Simulation summary

Task: estimate the HSE06 result for monoclinic ordered ZnS₀.₂Te₀.₈ in Cm, No. 8.
Answer: computed widest band gap in the vicinity of the Fermi level 1.923 eV and computed electronic gap between occupied and empty levels 1.923 eV